Computed values

Ba1 Cu1 Se3 Sn1 [#11] was studied in MACE-MPA-0 (machine-learned potential), where its polycrystalline shear modulus in the Voigt-Reuss-Hill approximation equals 17.80 GPa, its VRH Young's modulus equals 44.95 GPa, its Poisson's ratio (Voigt–Reuss–Hill average) equals 0.263, its polycrystalline longitudinal elastic wave velocity vl equals 3.192 km/s, its polycrystalline shear wave velocity equals 1.810 km/s and its Debye characteristic temperature from elastic data equals 196.5 K.

Au1 Cu1 Hf1 Ti1 [#99] was studied in MACE-MPA-0 (machine-learned potential), where its polycrystalline shear modulus in the Voigt-Reuss-Hill approximation equals 66.53 GPa, its VRH Young's modulus equals 174.1 GPa, its stiffness matrix element C11 equals 208.6 GPa, its stiffness matrix element C12 equals 135.0 GPa, its stiffness matrix element C13 equals 117.1 GPa and its stiffness matrix element C33 equals 208.5 GPa.

Hf1 Pt1 S8 Ti1 Zr1 [#10] was studied in MACE-MPA-0+D3(BJ) (machine-learned potential), where its polycrystalline shear modulus in the Voigt-Reuss-Hill approximation equals 23.63 GPa, its VRH Young's modulus equals 58.64 GPa, its largest normal-mode wavenumber at the simulation cell's Brillouin-zone center equals 335.5 1/cm and its Poisson's ratio (Voigt–Reuss–Hill average) equals 0.241.

Within PBEsol, Ag3 Co4 Ni1 [#65] is found to have a polycrystalline shear modulus in the Voigt-Reuss-Hill approximation of 64.06 GPa, a VRH Young's modulus of 171.2 GPa, a largest normal-mode wavenumber at the simulation cell's Brillouin-zone center of 260.7 1/cm, a Poisson's ratio (Voigt–Reuss–Hill average) of 0.337, a polycrystalline longitudinal elastic wave velocity vl of 5.100 km/s and a polycrystalline shear wave velocity of 2.531 km/s.

Co3 Fe2 Mn2 [#139] was studied in PET-OMat-S (machine-learned potential), where its polycrystalline shear modulus in the Voigt-Reuss-Hill approximation equals 74.25 GPa, its VRH Young's modulus equals 194.5 GPa, its stiffness matrix element C11 equals 223.4 GPa, its stiffness matrix element C12 equals 140.9 GPa, its stiffness matrix element C13 equals 149.1 GPa and its stiffness matrix element C33 equals 210.2 GPa.

Ba2H2BrCl3 [Pm] was studied in PBEsol, where its polycrystalline shear modulus in the Voigt-Reuss-Hill approximation equals 11.55 GPa, its VRH Young's modulus equals 30.96 GPa, its largest normal-mode wavenumber at the simulation cell's Brillouin-zone center equals 4119 1/cm, its mixing energy relative to BaHBr₂ and BaHCl₂ in the P2/m structure equals 7.181 meV/atom, its Poisson's ratio (Voigt–Reuss–Hill average) equals 0.340 and its polycrystalline longitudinal elastic wave velocity vl equals 3.507 km/s.

C2 Sc2 Ta1 [#15] was studied in PET-OMat-S (machine-learned potential), where its polycrystalline shear modulus in the Voigt-Reuss-Hill approximation equals 92.22 GPa, its VRH Young's modulus equals 222.4 GPa, its Poisson's ratio (Voigt–Reuss–Hill average) equals 0.206, its polycrystalline longitudinal elastic wave velocity vl equals 6.132 km/s, its polycrystalline shear wave velocity equals 3.732 km/s and its Debye characteristic temperature from elastic data equals 500.0 K.

ordered Mg₀.₂₅Cd₀.₂₅Hg₀.₅Te₀.₈₇₅Se₀.₁₂₅ [#107] was studied in PET-OMat-S (machine-learned potential), where its polycrystalline shear modulus in the Voigt-Reuss-Hill approximation equals 16.95 GPa, its VRH Young's modulus equals 44.87 GPa, its largest normal-mode wavenumber at the simulation cell's Brillouin-zone center equals 205.5 1/cm, its Poisson's ratio (Voigt–Reuss–Hill average) equals 0.324, its polycrystalline longitudinal elastic wave velocity vl equals 2.934 km/s and its polycrystalline shear wave velocity equals 1.498 km/s.

Within PET-OMat-S (machine-learned potential), Nb1 Si1 Ti1 [#46] is found to have a polycrystalline shear modulus in the Voigt-Reuss-Hill approximation of 89.00 GPa, a VRH Young's modulus of 225.3 GPa, a largest normal-mode wavenumber at the simulation cell's Brillouin-zone center of 419.3 1/cm, a mixing energy relative to Ti₂Si and Nb₂Si in the I4/mcm structure of -3.003 meV/atom, a Poisson's ratio (Voigt–Reuss–Hill average) of 0.266 and a polycrystalline longitudinal elastic wave velocity vl of 6.920 km/s.

CaO2 [Immm] was studied in HSE06, where its polycrystalline shear modulus in the Voigt-Reuss-Hill approximation equals 46.22 GPa, its VRH Young's modulus equals 119.8 GPa, its Poisson's ratio (Voigt–Reuss–Hill average) equals 0.296, its polycrystalline longitudinal elastic wave velocity vl equals 7.139 km/s, its polycrystalline shear wave velocity equals 3.845 km/s and its Debye characteristic temperature from elastic data equals 546.9 K.

Within PET-OMat-S (machine-learned potential), Cs1 H1 Se1 [#160] is found to have a polycrystalline shear modulus in the Voigt-Reuss-Hill approximation of 2.88 GPa, a VRH Young's modulus of 7.75 GPa, a stiffness matrix element C11 of 15.64 GPa, a stiffness matrix element C12 of 8.62 GPa, a stiffness matrix element C13 of 5.59 GPa and a stiffness matrix element C33 of 8.69 GPa.

Be2CuGaSe4 [I-42m] was studied in r2SCAN, where its polycrystalline shear modulus in the Voigt-Reuss-Hill approximation equals 41.68 GPa, its VRH Young's modulus equals 105.8 GPa, its stiffness matrix element C11 equals 112.9 GPa, its stiffness matrix element C12 equals 55.97 GPa, its stiffness matrix element C13 equals 58.07 GPa and its stiffness matrix element C33 equals 116.5 GPa.

ordered Sn₀.₅Ge₀.₅SSe [#8] was studied in SevenNet-0+D3(BJ) (machine-learned potential), where its polycrystalline shear modulus in the Voigt-Reuss-Hill approximation equals 13.47 GPa, its VRH Young's modulus equals 33.70 GPa and its Poisson's ratio (Voigt–Reuss–Hill average) equals 0.251.

Within SevenNet-0 (machine-learned potential), Sc3S4 [Cmmm] is found to have a polycrystalline shear modulus in the Voigt-Reuss-Hill approximation of 32.06 GPa, a VRH Young's modulus of 82.20 GPa and a Poisson's ratio (Voigt–Reuss–Hill average) of 0.282.

Rb4GeO4 [P-1] was studied in MACE-MPA-0 (machine-learned potential), where its polycrystalline shear modulus in the Voigt-Reuss-Hill approximation equals 8.97 GPa, its VRH Young's modulus equals 24.55 GPa, its largest normal-mode wavenumber at the simulation cell's Brillouin-zone center equals 651.7 1/cm, its Poisson's ratio (Voigt–Reuss–Hill average) equals 0.368, its polycrystalline longitudinal elastic wave velocity vl equals 3.284 km/s and its polycrystalline shear wave velocity equals 1.501 km/s.

La2AgIn3 [P3m1] was studied in PET-OMAD-S (machine-learned potential), where its polycrystalline shear modulus in the Voigt-Reuss-Hill approximation equals 28.92 GPa, its VRH Young's modulus equals 74.09 GPa, its stiffness matrix element C11 equals 104.2 GPa, its stiffness matrix element C12 equals 54.08 GPa, its stiffness matrix element C13 equals 35.36 GPa and its stiffness matrix element C33 equals 68.65 GPa.

Mg2 N2 Zn1 [#12] was studied in MACE-MPA-0 (machine-learned potential) (remark: doubtful: it relaxed to a cell whose proportions differ from the given one's by over 8%), where its polycrystalline shear modulus in the Voigt-Reuss-Hill approximation equals 42.20 GPa, its VRH Young's modulus equals 108.2 GPa, its Poisson's ratio (Voigt–Reuss–Hill average) equals 0.282, its polycrystalline longitudinal elastic wave velocity vl equals 6.210 km/s, its polycrystalline shear wave velocity equals 3.419 km/s and its Debye characteristic temperature from elastic data equals 481.7 K.

Within PET-OMat-S+D3(BJ) (machine-learned potential), ordered Mg₀.₅Hg₀.₂₅Zn₀.₂₅Se [#121] is found to have a polycrystalline shear modulus in the Voigt-Reuss-Hill approximation of 16.88 GPa, a VRH Young's modulus of 45.64 GPa, a stiffness matrix element C11 of 65.69 GPa, a stiffness matrix element C12 of 45.61 GPa, a stiffness matrix element C13 of 44.78 GPa and a stiffness matrix element C33 of 62.26 GPa.

C7 Ta5 Ti2 [#166] was studied in PET-OMat-S (machine-learned potential), where its polycrystalline shear modulus in the Voigt-Reuss-Hill approximation equals 180.8 GPa, its VRH Young's modulus equals 451.0 GPa, its stiffness matrix element C11 equals 529.0 GPa, its stiffness matrix element C12 equals 171.6 GPa, its stiffness matrix element C13 equals 193.9 GPa and its stiffness matrix element C33 equals 497.1 GPa.

Within PET-MAD-S 1.6 (machine-learned potential), Bi1 Fr1 Zn1 [#187] is found to have a polycrystalline shear modulus in the Voigt-Reuss-Hill approximation of 12.68 GPa, a VRH Young's modulus of 31.79 GPa, a stiffness matrix element C11 of 49.45 GPa, a stiffness matrix element C12 of 15.07 GPa, a stiffness matrix element C13 of 8.80 GPa and a stiffness matrix element C33 of 34.17 GPa.

Al1 As1 Ga3 N1 P2 [#6] was studied in PET-OMAD-S (machine-learned potential), where its polycrystalline shear modulus in the Voigt-Reuss-Hill approximation equals 46.67 GPa, its VRH Young's modulus equals 118.9 GPa, its mixing energy relative to Ga₃AlP₃As and Ga₃AlN₃As in the Pm structure equals 102.5 meV/atom, its Poisson's ratio (Voigt–Reuss–Hill average) equals 0.274, its empirically predicted hardness HV equals 7.047 GPa and its polycrystalline longitudinal elastic wave velocity vl equals 5.832 km/s.

Within PBEsol, ZnHg2Se3 [Cm] is found to have a polycrystalline shear modulus in the Voigt-Reuss-Hill approximation of 17.81 GPa, a VRH Young's modulus of 48.25 GPa, a Poisson's ratio (Voigt–Reuss–Hill average) of 0.355, a polycrystalline longitudinal elastic wave velocity vl of 3.288 km/s, a polycrystalline shear wave velocity of 1.560 km/s and a Debye characteristic temperature from elastic data of 175.0 K.

HfZr3Pd4Ge4 [Pm] was studied in r2SCAN, where its polycrystalline shear modulus in the Voigt-Reuss-Hill approximation equals 82.40 GPa, its VRH Young's modulus equals 211.4 GPa, its mixing energy relative to ZrPdGe and HfPdGe in the Pnma structure equals -0.044 meV/atom, its Poisson's ratio (Voigt–Reuss–Hill average) equals 0.283, its polycrystalline longitudinal elastic wave velocity vl equals 5.354 km/s and its polycrystalline shear wave velocity equals 2.947 km/s.

Within SevenNet-l3i5 (machine-learned potential), Al1 Co1 Rh2 [#225] is found to have a polycrystalline shear modulus in the Voigt-Reuss-Hill approximation of 45.68 GPa, a VRH Young's modulus of 127.8 GPa, a stiffness matrix element C11 of 223.0 GPa, a stiffness matrix element C12 of 204.0 GPa, a stiffness matrix element C44 of 110.8 GPa and a Poisson's ratio (Voigt–Reuss–Hill average) of 0.399.